With DFT (PBEsol), we obtain for Sn3GeSi6 [R3m] a bulk modulus B of 67 GPa. With EAM (force field), we obtain for PtZr$_{2}$ [#71] a bulk modulus B of 126 GPa.